DFT results

Compound & Space group & Case & Functional & Result \\
\hline
ScTiGe4 & Amm2 & (010) surface, 3.7 Å film & r²SCAN & avg. NN distance rNN 2.523 angstrom; vertical distance between the film's topmost and bottommost nuclei 5.334 angstrom; closest atom–atom distance 2.435 angstrom \\
Nb6Ru7 (10-11) & #166 & 13.1 Å thin film & r²SCAN & avg. NN distance rNN 2.577 angstrom; vertical distance between the film's topmost and bottommost nuclei 12.56 angstrom; closest atom–atom distance 2.429 angstrom \\
Na3LaCl6 & R-3 & (11-20) surface, 10.5 Å film & r²SCAN & avg. NN distance rNN 2.711 angstrom; vertical distance between the film's topmost and bottommost nuclei 9.504 angstrom; closest atom–atom distance 2.652 angstrom \\
Sr4Te5Y (110) & #87 & 7.2 Å thin film & r²SCAN & avg. NN distance rNN 3.187 angstrom; vertical distance between the film's topmost and bottommost nuclei 5.708 angstrom; closest atom–atom distance 3.148 angstrom \\
LaScAgGa & F-43m & (110) surface, 12.6 Å film & r²SCAN & avg. NN distance rNN 2.958 angstrom; vertical distance between the film's topmost and bottommost nuclei 10.81 angstrom; closest atom–atom distance 2.832 angstrom \\
BaRu2O6 & P-31m & (11-20) surface, 5.3 Å film & r²SCAN & avg. NN distance rNN 1.897 angstrom; vertical distance between the film's topmost and bottommost nuclei 4.694 angstrom; closest atom–atom distance 1.723 angstrom \\
Cl4KOOs & #12 & two-dimensional crystal, 2-layer stack & r²SCAN+D3(BJ) & avg. NN distance rNN 2.315 angstrom; geometric thickness (center to center of the outermost atoms) 9.162 angstrom; mean layer spacing 5.815 angstrom \\
Ag2RhZr (100) & #139 & 3.8 Å thin film & r²SCAN & avg. NN distance rNN 2.644 angstrom; vertical distance between the film's topmost and bottommost nuclei 2.031 angstrom; closest atom–atom distance 2.483 angstrom \\
Ag2BaSn2 (100) & #139 & 4.8 Å thin film & r²SCAN & avg. NN distance rNN 2.909 angstrom; vertical distance between the film's topmost and bottommost nuclei 2.868 angstrom; closest atom–atom distance 2.795 angstrom \\
cubic AuBiCa (110) & - & 19.4 Å thin film & r²SCAN & avg. NN distance rNN 2.941 angstrom; vertical distance between the film's topmost and bottommost nuclei 17.46 angstrom; closest atom–atom distance 2.804 angstrom \\
Ga2STe & #186 & two-dimensional crystal, number of layers: 1 & r²SCAN+D3(BJ) & avg. NN distance rNN 2.463 angstrom; geometric thickness (center to center of the outermost atoms) 4.739 angstrom; lattice constant a 3.839 angstrom \\
AgCu5 (010) & #65 & 21.9 Å thin film & r²SCAN & avg. NN distance rNN 2.550 angstrom; vertical distance between the film's topmost and bottommost nuclei 20.09 angstrom; closest atom–atom distance 2.503 angstrom \\
LaCo2Zn5 & Immm & (010) surface, 10.8 Å film & r²SCAN & avg. NN distance rNN 2.461 angstrom; vertical distance between the film's topmost and bottommost nuclei 9.640 angstrom; closest atom–atom distance 2.347 angstrom \\
MoS7Se3W4 & #8 & two-dimensional crystal, number of layers: 1 & r²SCAN+D3(BJ) & avg. NN distance rNN 2.426 angstrom; geometric thickness (center to center of the outermost atoms) 3.457 angstrom; lattice constant a 3.211 angstrom; unit-cell parameter b 27.75 angstrom \\
Ge2PdY (010) & #11 & 8.5 Å thin film & r²SCAN & avg. NN distance rNN 2.628 angstrom; vertical distance between the film's topmost and bottommost nuclei 6.494 angstrom; closest atom–atom distance 2.447 angstrom \\
MoS4Ta & #7 & two-dimensional crystal, number of layers: 1 & r²SCAN+D3(BJ) & avg. NN distance rNN 2.419 angstrom; geometric thickness (center to center of the outermost atoms) 3.094 angstrom; lattice constant a 5.644 angstrom; unit-cell parameter b 6.529 angstrom \\